DFT results

Formula  Space group  Method  Energy of formation [eV per atom]
KPdCrF6  Imma  r2SCAN+U  -2.52